First-principles data

In-Ga-Zn oxide (amorphous, 2:1:3 metal atomic ratio), O atom (bonded to 3 In and 1 Ga; 3.41 Å from the defect) at an O vacancy (charge +2; the missing O was bonded to 2 In and 1 Zn; nearest metals Zn at 2.4 Å, Zn at 2.6 Å, In at 2.7 Å, In at 3.0 Å and In at 3.1 Å) by DFT (r2SCAN) (remark: such values missed their lab check; a learned potential made the glass) → quadrupole coupling C_Q of ¹⁷O 2.05 MHz, field-gradient asymmetry η 0.77
In-Ga-Zn oxide (amorphous, 3:2:1 metal atomic ratio), O atom (bonded to 2 In and 2 Ga at 1.87 to 2.46 Å), pristine structure from quench run 3 by HSE06 on r2SCAN geometries (remark: such values missed their lab check; a learned potential made the glass; the sign means little, as η is near 1) → quadrupole coupling C_Q of ¹⁷O 3.50 MHz
a-GaZnO (Ga:Zn = 1:1), O atom (bonded to 2 Ga and 2 Zn; to 1 Ga and 2 Zn without the defect; 2.76 Å from the defect) at interstitial H (charge -1; as a hydroxyl; nearest metals Ga at 2.4 Å, Ga at 2.6 Å, Zn at 2.7 Å, Ga at 2.8 Å and Ga at 2.8 Å) by LAK on r2SCAN geometries (remark: such values missed their lab check; a learned potential made the glass; metals trap two of the electrons; the sign means little, as η is near 1) → quadrupole coupling C_Q of ¹⁷O 2.91 MHz
amorphous In2O3, O atom (bonded to 4 In; 3.36 Å from the defect) at interstitial H (charge -1; as H on metal; nearest metals In at 2.0 Å, In at 2.1 Å, In at 2.4 Å, In at 2.8 Å and In at 3.3 Å) by DFT (r2SCAN) (remark: such values missed their lab check; a learned potential made the glass; usually not the lowest form at this charge; the sign means little, as η is near 1) → quadrupole coupling C_Q of ¹⁷O 1.31 MHz, field-gradient asymmetry η 0.95
amorphous InGaZnO<sub>4</sub> with a low mass density of 4.75 g cm⁻³, O atom (neighbours In at 2.08 Å (which has 4 O), In at 2.10 Å (4 O), In at 2.17 Å (5 O); 2.58 Å from the defect) at an O vacancy holding one H (charge +1; as H on metal; the missing O was bonded to 2 In and 1 Ga; nearest metals Ga at 1.7 Å, In at 2.2 Å, In at 2.3 Å, Ga at 3.0 Å and Zn at 3.1 Å) by DFT (r2SCAN) (remark: such values missed their lab check; a learned potential made the glass) → quadrupole coupling C_Q of ¹⁷O 5.64 MHz, field-gradient asymmetry η 0.07
In-Ga-Zn oxide (amorphous, 1:3:2 metal atomic ratio), O atom (bonded to 1 In and 2 Ga; 3.64 Å from the defect) at interstitial H (charge +1; as a hydroxyl; nearest metals Ga at 2.3 Å, Ga at 2.4 Å, Zn at 2.5 Å, Zn at 2.9 Å and Ga at 3.1 Å) by HSE06 on r2SCAN geometries (remark: such values missed their lab check; a learned potential made the glass; includes a lasting rearrangement of the glass) → quadrupole coupling C_Q of ¹⁷O 3.04 MHz
In-Ga-Zn oxide (amorphous, 3:1:1 metal atomic ratio), O atom (bonded to 2 In and 1 Ga at 1.86 to 2.18 Å) (the higher in coupling of 2 such), pristine structure from quench run 5 by DFT (r2SCAN) (remark: such values missed their lab check; a learned potential made the glass) → quadrupole coupling C_Q of ¹⁷O 4.96 MHz, field-gradient asymmetry η 0.33
a-InZnO (In:Zn = 1:3), O atom (bonded to 4 Zn; 2.79 Å from the defect) at interstitial H (charge -1; as H on metal; nearest metals Zn at 1.6 Å, Zn at 1.7 Å, Zn at 2.0 Å, Zn at 2.6 Å and Zn at 3.4 Å) by DFT (r2SCAN) (remark: such values missed their lab check; a learned potential made the glass; usually not the lowest form at this charge) → quadrupole coupling C_Q of ¹⁷O 2.53 MHz, field-gradient asymmetry η 0.41
amorphous In-Ga-Zn oxide (In:Ga:Zn = 1:2:1), O atom (bonded to 1 In, 2 Ga and 1 Zn; 3.89 Å from the defect) at an O vacancy (charge +2; the missing O was bonded to 2 Ga and 2 Zn; nearest metals Ga at 2.1 Å, Zn at 2.2 Å, Zn at 2.5 Å, Ga at 2.6 Å and Ga at 3.4 Å) by DFT (r2SCAN) (remark: such values missed their lab check; a learned potential made the glass) → quadrupole coupling C_Q of ¹⁷O -2.32 MHz, field-gradient asymmetry η 0.19
a-InGaO (In:Ga = 1:2), O atom (bonded to 1 In and 2 Ga; 3.32 Å from the defect) at an O vacancy (charge +2; the missing O was bonded to 3 Ga; nearest metals Ga at 2.2 Å, Ga at 2.6 Å, Ga at 2.6 Å, Ga at 3.1 Å and Ga at 3.2 Å) by LAK on r2SCAN geometries (remark: such values missed their lab check; a learned potential made the glass; includes a lasting rearrangement of the glass) → quadrupole coupling C_Q of ¹⁷O 4.87 MHz
In-Ga-Zn oxide (amorphous, 3:1:2 metal atomic ratio), O atom (bonded to 2 In, 1 Ga and 1 Zn; 3.38 Å from the defect) at interstitial H (charge -1; as a hydroxyl; nearest metals Zn at 2.6 Å, In at 2.8 Å, Ga at 2.8 Å, In at 2.8 Å and Zn at 2.9 Å) by DFT (r2SCAN) (remark: such values missed their lab check; a learned potential made the glass; it may ionize in a larger cell; metals trap two of the electrons, and in HSE06 such forms are almost never as stable as charge +1) → quadrupole coupling C_Q of ¹⁷O -1.72 MHz, field-gradient asymmetry η 0.52
a-InGaO (In:Ga = 1:5), O atom (bonded to 1 In and 2 Ga; 2.87 Å from the defect) at an O vacancy (charge +2; the missing O was bonded to 1 In and 2 Ga; nearest metals Ga at 2.1 Å, In at 2.3 Å, Ga at 3.1 Å, Ga at 3.5 Å and In at 3.6 Å) by HSE06 on r2SCAN geometries (remark: such values missed their lab check; a learned potential made the glass) → quadrupole coupling C_Q of ¹⁷O 5.16 MHz